Computed values

diamond cubic silicon in Fd-3m, cubic, complex of substitutional Al and the C interstitial, charge 0, spin 1/2, about C2v symmetry, nucleus: Si with 4 Si at 2.33 to 2.36 Å, 3.24 Å from the atom with the most spin, mean of 4 alike | DD-PBE0 on HSE06 geometries (remark: the isotropic part lacks core polarization) | A_iso(²⁹Si) -31.9 MHz | anisotropic ²⁹Si hyperfine constant b (A∥ = a + 2b) -4.39 MHz